Simulation summary

* TaRh<sub>2</sub> (Pnma, no. 62): DFT-r2SCAN rms atomic displacement of tantalum per Cartesian direction at 0 K 0.029 Å, rms atomic displacement of rhodium per Cartesian direction at 0 K 0.035 Å
* rock-salt RbH (Fm-3m, no. 225): r2SCAN+rVV10 rms atomic displacement of rubidium per Cartesian direction at 0 K 0.059 Å, rms atomic displacement of hydrogen per Cartesian direction at 0 K 0.174 Å
* SrTa<sub>2</sub>O<sub>6</sub> (P4/mmm, no. 123): DFT-r2SCAN rms atomic displacement of strontium per Cartesian direction at 0 K 0.039 Å, rms atomic displacement of tantalum per Cartesian direction at 0 K 0.027 Å, rms atomic displacement of oxygen per Cartesian direction at 0 K 0.060 Å
* Na<sub>4</sub>NiTeO<sub>6</sub> (P-1, no. 2): r2SCAN+U rms atomic displacement of sodium per Cartesian direction at 0 K 0.063 Å, rms atomic displacement of nickel per Cartesian direction at 0 K 0.039 Å, rms atomic displacement of tellurium per Cartesian direction at 0 K 0.029 Å, rms atomic displacement of oxygen per Cartesian direction at 0 K 0.054 Å
* Ba2YInO5 (Cmc21): DFT-r2SCAN rms atomic displacement of barium per Cartesian direction at 0 K 0.037 Å, rms atomic displacement of yttrium per Cartesian direction at 0 K 0.036 Å, rms atomic displacement of indium per Cartesian direction at 0 K 0.036 Å, rms atomic displacement of oxygen per Cartesian direction at 0 K 0.060 Å
* NaV(SO<sub>4</sub>)<sub>2</sub> (C2/m, no. 12): r2SCAN+U rms atomic displacement of sodium per Cartesian direction at 0 K 0.077 Å, rms atomic displacement of vanadium per Cartesian direction at 0 K 0.041 Å, rms atomic displacement of sulfur per Cartesian direction at 0 K 0.042 Å, rms atomic displacement of oxygen per Cartesian direction at 0 K 0.063 Å
* BaCaP<sub>4</sub>O<sub>12</sub> (P2<sub>1</sub>/c, no. 14): DFT-r2SCAN rms atomic displacement of barium per Cartesian direction at 0 K 0.039 Å, rms atomic displacement of calcium per Cartesian direction at 0 K 0.048 Å, rms atomic displacement of phosphorus per Cartesian direction at 0 K 0.043 Å, rms atomic displacement of oxygen per Cartesian direction at 0 K 0.063 Å
* Pd<sub>2</sub>Al (Pnma, no. 62): DFT-r2SCAN rms atomic displacement of palladium per Cartesian direction at 0 K 0.037 Å, rms atomic displacement of aluminum per Cartesian direction at 0 K 0.053 Å